DFT results

Task: estimate the hybrid DFT (HSE06) result for the BaMg$_{2}$AgSi(100) surface (space group I4mm) (film thickness 4.5 Å).
Answer: DOS near E$_{F}$ (about ±0.2 eV) 0.398 states/eV per atom

Task: estimate the optB88-vdW result for Mo$_{2}$Rh$_{2}$Pt$_{5}$ (space group C2/m).
Answer: DOS near E$_{F}$ (about ±0.2 eV) 0.879 states/eV per atom

Task: estimate the hybrid DFT (HSE06) result for BaCo$_{2}$Ge$_{2}$ (space group I4/mmm).
Answer: DOS near E$_{F}$ (about ±0.2 eV) 0.207 states/eV per atom

Task: estimate the optB88-vdW result for HfTaSnSe6 (space group Cm).
Answer: DOS near E$_{F}$ (about ±0.2 eV) 0.252 states/eV per atom

Q: What does DFT (r2SCAN) give for the (100) surface of Ti6IrCo (space group I4/mmm) (6.4 Å film) (remark: doubtful)?
A: The DOS near E$_{F}$ (about ±0.2 eV) is 0.913 states/eV per atom, the spin polarization near the Fermi level is 13.07 % and the maximum site-projected spin moment is 1.407 Bohr magnetons.

Q: What does DFT (r2SCAN) give for a 2D sheet of V$_{2}$MoS$_{6}$ (space group C2/m) (1L)?
A: The DOS near E$_{F}$ (about ±0.2 eV) is 0.380 states/eV per atom.

Task: estimate the hybrid DFT (HSE06) result for the Y$_{4}$HfN$_{5}$(110) surface (space group I4/m) (film thickness 16.0 Å).
Answer: DOS near E$_{F}$ (about ±0.2 eV) 0.213 states/eV per atom

Q: What does HSE12 give for the YTaAl(100) surface (space group P4/nmm) (film thickness 4.1 Å)?
A: The DOS near E$_{F}$ (about ±0.2 eV) is 0.370 states/eV per atom.

Q: What does DFT (PBEsol) give for a slab cut parallel to the (100) plane of Ba$_{3}$Sr$_{2}$Pt (slab thickness of about 9 Å, surface indexed in the ordered cell)?
A: The DOS near E$_{F}$ (about ±0.2 eV) is 0.951 states/eV per atom.

Q: What does v2-sregTM give for a slab cut parallel to the (0001) plane of Ir$_{2}$In$_{3}$ (≈11 Å thick, In → Zn substitution at the outermost In sites)?
A: The DOS near E$_{F}$ (about ±0.2 eV) is 0.450 states/eV per atom.

Q: What does r2SCAN+rVV10 give for La6Co2Pd (space group P-31m)?
A: The DOS near E$_{F}$ (about ±0.2 eV) is 0.998 states/eV per atom.

Task: estimate the DFT (r2SCAN) result for Mn$_{3}$FeNi$_{2}$ (space group P4/mmm) (remark: doubtful: it relaxed to a cell whose proportions differ from the given one's by over 8%).
Answer: DOS near E$_{F}$ (about ±0.2 eV) 0.431 states/eV per atom, spin polarization near the Fermi level -34.07 %, polycrystalline shear modulus in the Voigt-Reuss-Hill approximation 81.92 GPa, isotropic Young's modulus in the Voigt–Reuss–Hill (VRH) scheme 204.0 GPa, elastic stiffness coefficient c$_{11}$ 231.3 GPa and elastic stiffness coefficient c$_{12}$ 88.94 GPa

Task: estimate the DFT (LDA) result for the Sn(110) surface (space group Pa-3) (film thickness 4.2 Å).
Answer: DOS near E$_{F}$ (about ±0.2 eV) 0.652 states/eV per atom

Task: estimate the DFT (LDA) result for a 2D sheet of Ti$_{2}$ZrMoTe$_{8}$ (space group P2/m) (2 ML) (remark: not the ground state).
Answer: DOS near E$_{F}$ (about ±0.2 eV) 0.689 states/eV per atom and maximum site-projected spin moment 0.002 Bohr magnetons

Q: What does r2SCAN+SOC give for the HfZrMoZn(110) surface (space group P4mm) (film thickness 4.8 Å)?
A: The DOS near E$_{F}$ (about ±0.2 eV) is 0.848 states/eV per atom.

Q: What does DFT (PBEsol) give for the (110) surface of PdNi2Sn4 (space group C2/m) (3.9 Å film) (remark: doubtful)?
A: The DOS near E$_{F}$ (about ±0.2 eV) is 0.733 states/eV per atom.

Task: estimate the DFT (PBEsol) result for the Ti$_{2}$TaNbC$_{3}$(11-20) surface (space group R3m) (film thickness 4.6 Å).
Answer: DOS near E$_{F}$ (about ±0.2 eV) 0.797 states/eV per atom

Task: estimate the vdW-DF3-opt2 result for Ti$_{2}$ZnO (space group Cmcm).
Answer: DOS near E$_{F}$ (about ±0.2 eV) 0.738 states/eV per atom

Task: estimate the hybrid DFT (HSE06) result for the CaCu$_{2}$Al(11-20) surface (space group R3m) (film thickness 4.2 Å).
Answer: DOS near E$_{F}$ (about ±0.2 eV) 0.681 states/eV per atom

Task: estimate the DFT (PBEsol) result for MgZrRhZn (space group F-43m).
Answer: DOS near E$_{F}$ (about ±0.2 eV) 0.700 states/eV per atom, ⟨v$_{F}$⟩ 4.151 10⁵ m/s, polycrystalline shear modulus in the Voigt-Reuss-Hill approximation 43.01 GPa, isotropic Young's modulus in the Voigt–Reuss–Hill (VRH) scheme 115.8 GPa, elastic stiffness coefficient c$_{11}$ 159.9 GPa and elastic stiffness coefficient c$_{12}$ 108.4 GPa

Task: estimate the hybrid DFT (HSE06) result for the CaAuGa(110) surface (space group C2/m) (film thickness 7.8 Å).
Answer: DOS near E$_{F}$ (about ±0.2 eV) 0.562 states/eV per atom

Task: estimate the r2SCAN+SOC result for the (010) surface of Cu2I3 (space group Cc) (6.1 Å film).
Answer: DOS near E$_{F}$ (about ±0.2 eV) 1.102 states/eV per atom

Q: What does BEEF-vdW give for the CoGaGe(110) surface (space group F-43m) (film thickness 9.8 Å)?
A: The DOS near E$_{F}$ (about ±0.2 eV) is 0.672 states/eV per atom.

Q: What does rMS-RPBEl give for the (10-10) surface of Ta3V3Rh2 (space group R32) (10.0 Å film)?
A: The DOS near E$_{F}$ (about ±0.2 eV) is 1.103 states/eV per atom.

Q: What does DFT (r2SCAN) give for the (010) surface of TiNiAl6 (space group C2/m) (5.9 Å film)?
A: The DOS near E$_{F}$ (about ±0.2 eV) is 0.569 states/eV per atom.

Q: What does DFT (PBEsol) give for a slab cut parallel to the (100) plane of ScFeSi (about 10 Å thick, orientation given in the ordered crystal's axes, with nickel in place of the outermost iron)?
A: The DOS near E$_{F}$ (about ±0.2 eV) is 0.606 states/eV per atom and the maximum site-projected spin moment is 0.490 Bohr magnetons.

Q: What does WC give for WPt$_{2}$ (space group Cmcm)?
A: The DOS near E$_{F}$ (about ±0.2 eV) is 0.434 states/eV per atom.

Task: estimate the DFT (r2SCAN) result for a slab cut parallel to the (001) plane of NbV$_{6}$Mo$_{2}$ (about 9 Å thick, orientation given in the ordered crystal's axes, with titanium in place of the outermost vanadium).
Answer: DOS near E$_{F}$ (about ±0.2 eV) 1.174 states/eV per atom

Task: estimate the mBEEF result for the (110) surface of TaRu3Al2 (space group P4/mmm) (6.5 Å film) (remark: doubtful).
Answer: DOS near E$_{F}$ (about ±0.2 eV) 0.870 states/eV per atom

Task: estimate the DFT (PBEsol) result for the CrB-type LaGa(100) surface (film thickness 4.5 Å).
Answer: DOS near E$_{F}$ (about ±0.2 eV) 1.070 states/eV per atom

Q: What does hybrid DFT (HSE06) give for the (001) surface of Zr4CuSe4S4 (space group F-43m) (5.2 Å film)?
A: The DOS near E$_{F}$ (about ±0.2 eV) is 0.326 states/eV per atom.

Q: What does MS-PBEl give for the Ti$_{2}$NbAl$_{3}$(010) surface (space group Cmmm) (film thickness 11.9 Å)?
A: The DOS near E$_{F}$ (about ±0.2 eV) is 0.707 states/eV per atom.